Q: What does DFT (r2SCAN) give for interstitial H at the Σ11 (113)[1-10] symmetric tilt grain boundary in fluorite CoSi2 (1.07 solutes per nm² of boundary)?
A: The shortest H-Co distance is 1.52 Å, the shortest H-Si distance is 1.78 Å and the expansion normal to the boundary, relative to the clean one is 0.02 Å.